First-principles data

Within r2SCAN+rVV10, the band of the Si-O stretch of OH bonded to Al and Si (one mode per cell) at the reacting site after the step O-SiMe3* + AlMe2(OiPr) → O-AlMe(OiPr)* + SiMe4 (earlier: SiMe3(NMe2) binds at O-H and loses NMe2 as HNMe2) on hydroxylated α-cristobalite SiO2(101) (single silanols, 4.9 OH/nm²) (cell area 1.6 nm²) (remark: the product may have lower forms) is found to have an average length of the bonds undergoing the stretching vibration of 1.689 Å and a longitudinal interatomic force constant (Cartesian IFC) of the bond of 17.4 eV/Å². Within r2SCAN on HSE06 geometries, Ga on Al's site next to interstitial O in α-Al2O3 (R-3c) (charge +1, spin 1/2, about C1 symmetry, nucleus: O with 4 Al at 1.85 to 2.05 Å, 2.26 Å from the atom with the most spin) (remark: in a test radical the isotropic part was over 25% off the all-electron value) is found to have an isotropic hyperfine parameter a for ¹⁷O of -31.5 MHz and an anisotropic ¹⁷O hyperfine coupling constant b (A∥ = a + 2b) of -23.1 MHz. S on O's site next to a vacancy of O in monoclinic HfO2 (P21/c) (charge +1, spin 1/2, on the O site with 3 Hf at a mean 2.08 Å and the O site with 3 Hf at a mean 2.08 Å, about C1 symmetry, nucleus: Hf with 6 O at 2.03 to 2.24 Å and 1 S at 3.24 Å, 3.43 Å from the atom with the most spin) was studied in HSE06 hybrid DFT (remark: hardly checked against measurements for such a metal; the orbital term is left out, and may be large; the isotropic part lacks core polarization), where its ¹⁷⁷Hf A-tensor eigenvalue of smallest magnitude equals 113 MHz, its intermediate-magnitude principal value of the ¹⁷⁷Hf hyperfine tensor equals 118 MHz and its principal component of A(¹⁷⁷Hf) with the largest absolute value equals 144 MHz. Within r2SCAN+rVV10, a shorted metal-ferroelectric-metal structure of Pca2_1 Hf0.5Zr0.5O2(001) with Ti-terminated TiN(111) as top and bottom electrodes (8 cation planes thick, ordered alloy, rock-salt TiN strained to fit the film, single domain, polarization counted from cubic fluorite, with Ga in place of all the outermost cations and 1/2 O removed for each outermost cation at its top interface, polarized toward the top interface, at the interface that the polarization points away from) (remark: not checked against measurements; an interface reacted) is found to have an interfacial Hf–Ti contact density (Hf in the film, Ti in the electrode) of 13.9 per nm², a min. contact length (film Hf to electrode Ti) of 2.95 Å and an average Hf(film)–Ti(electrode) contact distance of 3.47 Å. The removal of one surface atom as SrF2(g) on restructured, hydroxylated tetragonal-phase SrTiO3(001) slab, SrO-terminated, with OH bridging pairs of Sr and lattice OH, 3.3 OH per square nanometre swapped for F (1.21 nm² surface cell) was studied in RPBE//r2SCAN+rVV10 (remark: not checked against measurements; an upper bound), where its removal energy of the most easily removed site found, with surface species providing any ligands equals 2.96 eV. a free-standing (011) film of 8 cation layers cut from monoclinic (P21/c) ZrO2 (with 1 × (3 O replaced by 2 N) on each face per 38 Å² cell) was studied in r2SCAN+rVV10 (remark: not checked against measurements), where its relative change in interlayer spacing from the bulk value for cation layers 1 and 2 (layer 1 at the surface, mean of the two faces) equals -10.5 %, its relative change in interlayer spacing from the bulk value for cation layers 2 and 3 (layer 1 at the surface, mean of the two faces) equals -0.5 % and its relative change in interlayer spacing from the bulk value for cation layers 4 and 5 (layer 1 at the surface, mean of the two faces) equals 0.6 %. The reaction 1/2 Cl2(g) → Cl(surface) on initially bare Pd(100), after adsorbing 9.9 Cl per nm² (1.21 nm² cell) was studied in RPBE//r2SCAN+rVV10 (remark: r2SCAN+rVV10 missed its lab check; its electronic state is in doubt; r2SCAN+rVV10's magnetism here may be an artefact), where its average reaction energy from zero to this coverage equals -0.79 eV and its average ΔE of reaction over the coverage range from 6.6 per nm² to the present coverage equals 0.02 eV. Within HSE06 + a hydrogenic model with r2SCAN's band mass, K at the Sb position in rhombohedral Sb2Te3 (remark: an unsure finite-size correction; spin-orbit coupling matters here, and is left out; this method missed its lab check) is found to have a charge-state transition level (0/1-) referenced to the VBM of 0.00 eV, a charge-state transition level (0/1-) under the CBM of 0.47 eV, a charge-state transition level (1-/2-) referenced to the VBM of 0.00 eV and a charge-state transition level (1-/2-) under the CBM of 0.47 eV.